| crystal | symmetry | functional | electron effective mass [electron masses] |
|---|---|---|---|
| GeHfO7SiSn | P1 | r2SCAN | 1.30 |